Calculations on HfTiC (space group C2/m, monoclinic) with DFT (r2SCAN) yield a magnetic moment of 0.0 μ_B/atom.
Calculations on Nb2PtS7 (space group C2/m, monoclinic) with r2SCAN+D4 yield a magnetic moment of 0.0 μ_B/atom.
Calculations on Mg32Pt16CuSn15 (space group Fmm2, orthorhombic) with DFT (r2SCAN) yield a magnetic moment of 0.0 μ_B/atom.
Calculations on OsGe (space group P213, cubic) with DFT (r2SCAN) yield a magnetic moment of 0.0 μ_B/atom.
Calculations on ilmenite sodium bismuthate with r2SCAN+rVV10 yield a magnetic moment of 0.0 μ_B/atom.
Calculations on Ag16TiSi7S24 (space group P1, triclinic) with r2SCANh yield a magnetic moment of 0.0 μ_B/atom.
With DFT (r2SCAN), we obtain for Hf15Ti16CoAl16 (space group P-3m1, trigonal) a magnetic moment of 0.0 μ_B/atom.
With r2SCAN+rVV10, we obtain for CuPN2 (space group I-42d) a magnetic moment of 0.0 μ_B/atom.
Calculations on 6H-CaAlSi (space group P63/mmc, hexagonal) with DFT (PBEsol) yield a magnetic moment of 0.0 μ_B/atom.
Calculations on ordered GeSe0.75S0.25 (space group Pmn21, orthorhombic) with r2SCAN+rVV10 yield a magnetic moment of 0.0 μ_B/atom.
Calculations on La4SiO2 (space group I4/mmm) with DFT (r2SCAN) yield a magnetic moment of 0.0 μ_B/atom.
Calculations on Cs2Sr3Cl8 (space group C2/m) with DFT (r2SCAN) yield a magnetic moment of 0.0 μ_B/atom.
Calculations on LaMoN3 (space group C2/c, monoclinic) with DFT (r2SCAN) yield a magnetic moment of 0.0 μ_B/atom.
Calculations on K3BiTe3 (space group P213, cubic) with HSE06+D3 yield a magnetic moment of 0.0 μ_B/atom.
Calculations on PbO (space group P4/nmm) with r2SCAN+U yield a magnetic moment of 0.0 μ_B/atom.
With DFT (r2SCAN), we obtain for CaAg6Al2 (space group P4/mmm, tetragonal) a magnetic moment of 0.0 μ_B/atom.
With DFT (r2SCAN), we obtain for Ba7Hg31 (space group P-6m2, hexagonal) a magnetic moment of 0.0 μ_B/atom.
Calculations on spinel mercury chromium selenide with DFT (r2SCAN) yield a magnetic moment of 0.9 μ_B/atom. As measured, it has a saturation moment per atom of 0.771 μB (spinel, 4 K).
Calculations on FeCo4 (space group I4/m, tetragonal) with DFT (r2SCAN) yield a magnetic moment of 2.1 μ_B/atom. Experimentally, Fe0.2Co0.8 (alloy) has a saturation moment per atom of 1.95 μB.
With revTPSS, we obtain for CrB-type ScSi (space group Cmcm) a magnetic moment of 0.0 μ_B/atom.
With DFT (r2SCAN), we obtain for ScNbB3 (space group Cmcm, orthorhombic) a magnetic moment of 0.0 μ_B/atom.
Calculations on Tm2V2O7 pyrochlore with DFT (r2SCAN) (remark: 4f moments left out) yield a magnetic moment of 0.2 μ_B/atom.
With r2SCAN+rVV10, we obtain for Re3Ni (space group P63/mmc, hexagonal) a magnetic moment of 0.0 μ_B/atom.
Calculations on NaAsS2 (space group P21/c, monoclinic) with DFT (r2SCAN) yield a magnetic moment of 0.0 μ_B/atom.
Calculations on Ni3Ti-type TiPd3 with DFT (r2SCAN) yield a magnetic moment of 0.0 μ_B/atom.
Calculations on Cr2NbO6 (space group P42/mnm, tetragonal) with DFT (r2SCAN) yield a magnetic moment of 0.6 μ_B/atom.
With DFT (r2SCAN), we obtain for Sc5C2Cl9 (space group P-1, triclinic) a magnetic moment of 0.0 μ_B/atom.
Calculations on SrPd3In2 (space group P6/mmm, hexagonal) with DFT (r2SCAN) yield a magnetic moment of 0.0 μ_B/atom.
Calculations on ordered Hf0.5Zr0.5Re (space group Fm-3m, cubic) with DFT (r2SCAN) yield a magnetic moment of 0.0 μ_B/atom.
Calculations on SiSe (space group Cmc21) with rev-vdW-DF2 yield a magnetic moment of 0.0 μ_B/atom.
Calculations on AgInTeSe (space group I212121) with DFT (r2SCAN) yield a magnetic moment of 0.0 μ_B/atom.
With DFT (r2SCAN), we obtain for Sc6Mg2N (space group Fm-3m) a magnetic moment of 0.0 μ_B/atom.